Calculated properties

cubic TiN in #225, vacancy-mediated Ru diffusion, on N's site, paired with a vacancy of N, rich limits set by the pure elements or spontaneous vacancies, ignoring other compounds | optB86b-vdW on r²SCAN geometries (remark: the same calculation in r2SCAN missed its lab check; diffusion in real samples may be far faster) | Q with thermal equilibrium vacancies (Ti-rich limit) 2.72 eV | Q with thermal equilibrium vacancies (N-rich limit) 5.23 eV
hexagonal NbN in #187, vacancy-mediated Co diffusion, on N's site, paired with a vacancy of N, rich limits set by the pure elements or spontaneous vacancies, ignoring other compounds | r2SCAN meta-GGA (remark: this method missed its lab check; a lower path may be missing; diffusion in real samples may be far faster) | Q with thermal equilibrium vacancies (Nb-rich limit) 4.06 eV | Q with thermal equilibrium vacancies (N-rich limit) 6.72 eV
Ir in Fm-3m, Cu migration by the vacancy mechanism, on Ir's site, paired with a vacancy of Ir | r2SCAN meta-GGA (remark: this method missed its lab check on differences between solutes) | diffusion activation energy at the equilibrium vacancy concentration 4.00 eV | diffusion activation energy at constant vacancy concentration 2.34 eV